Computed values

With PET-OMat-S (machine-learned potential), we obtain for S at the As position (S<sub>As</sub>) (site 2 of 2) in ordered AlAs<sub>0.8</sub>Sb<sub>0.2</sub> in Cm, monoclinic (1-in-12 replacement) a substitutional energy of -0.2 eV.
With PBEsol+D3, we obtain for Al substituting for Cd in Mg2CdZnSe4 in P3m1 (1 in 4) (remark: doubtful: it includes the strain energy of another functional's geometry) a substitutional energy of 0.5 eV.
Calculations on Nb substituting for Ti (next to 4 Al and 8 Ti) in Ti5Zn2Al in I4/mmm (1 in 20) with DFT (PBEsol) (remark: doubtful: it relaxed to a cell whose proportions differ from the given one's by over 8%) yield a substitutional energy of 0.1 eV.
Calculations on Hg substituting for Zn (site 3 of 6) in Zn6SeTe5 in Cm (1 in 18) with DFT (PBEsol) yield a substitutional energy of 0.7 eV.
Calculations on a bromine-for-selenium substitution (site 2 of 3) in Re2SSe3 in P-1 (site fraction 1/18) with HSE06+D3(BJ) (remark: doubtful: it includes the strain energy of another functional's geometry) yield a substitutional energy of 1.2 eV.
With DFT (PBEsol), we obtain for Sn at the In position (Sn<sub>In</sub>) (site 3 of 4) in In<sub>9</sub>Y<sub>2</sub>La in P4/mmm, tetragonal (1-in-18 replacement) a substitutional energy of -0.1 eV.
Calculations on Mn at the Fe position (Mn<sub>Fe</sub>) in Fe<sub>2</sub>LiKCs<sub>4</sub>F<sub>12</sub> in R-3m, rhombohedral (1-in-4 replacement) with HSE06 hybrid DFT (remark: doubtful: it includes the strain energy of another functional's geometry) yield a substitutional energy of -0.1 eV.
With vdW-DF-C09, we obtain for Co substituting for Ni in PtNiCu2 in I4/mmm (1 in 8) (remark: doubtful: it includes the strain energy of another functional's geometry) a substitutional energy of 0.4 eV.
Calculations on Ag at the Pt position (Ag<sub>Pt</sub>) in PtLa<sub>4</sub> in I4/m, tetragonal (1-in-5 replacement) with DFT (PBEsol) yield a substitutional energy of 1.5 eV.
With SOGGA11, we obtain for Mg at the Ti position (Mg<sub>Ti</sub>) in ZnTi<sub>2</sub>N MAX phase (1-in-16 replacement) (remark: doubtful: it includes the strain energy of another functional's geometry) a substitutional energy of 1.7 eV.
With r2SCAN meta-GGA, we obtain for S substituting for P in AgIn3P2Te2 in P-4m2 (1 in 8) a substitutional energy of 0.1 eV.
With DFT (PBEsol), we obtain for Br at the O position (Br<sub>O</sub>) in cubic antiperovskite SnCa<sub>3</sub>O (1-in-8 replacement) (remark: doubtful) a substitutional energy of 5.0 eV.
Calculations on Se at the B position (Se<sub>B</sub>) in Pt<sub>3</sub>B in P6<sub>3</sub>22, hexagonal (1-in-6 replacement) with DFT (PBEsol) (remark: doubtful) yield a substitutional energy of 2.2 eV.
Calculations on Br at the Se position (Br<sub>Se</sub>) (site 3 of 4) in Pb<sub>2</sub>MgSe<sub>3</sub> in P-3m1, trigonal (1-in-18 replacement) with WC (remark: doubtful: it includes the strain energy of another functional's geometry) yield a substitutional energy of 0.0 eV.
Calculations on Pb at the In position (Pb<sub>In</sub>) in InAsO<sub>4</sub> in Cmcm, orthorhombic (1-in-8 replacement) with r2SCAN+rVV10 yield a substitutional energy of 2.7 eV.
Calculations on Se at the O position (Se<sub>O</sub>) (5-fold site) in Sr2PbO4-type SnCd<sub>2</sub>O<sub>4</sub> (1-in-16 replacement) with optB86b-vdW (remark: doubtful: it includes the strain energy of another functional's geometry) yield a substitutional energy of 3.3 eV.